Computed values

When Co at the Mn position in CrMn₂Si (Fm3̄m) (1 of 16 replaced) is calculated with LDA, the mean density of states in a window of roughly ±0.4 eV centred on EF is 0.913 states/eV per atom.
When the CoMg₄ (001) surface (C2/c) (thickness t = 7.8 Å) is calculated with r²SCAN (remark: doubtful), the WF is 3.5 eV.
When the CuNiRhZn (110) surface (F4̄3m) (thickness t = 4.1 Å) is calculated with PBEsol+DMFT, the maximum dynamically screened moment of a d shell in the paramagnetic state is 0.643 μB, the max. instantaneous d moment is 1.092 μB and the quasiparticle mass renormalization is 2.509.
We ran PBEsol on the AgIrScZr (110) surface (F4̄3m) (thickness t = 7.0 Å) and found that its WF is 3.9 eV.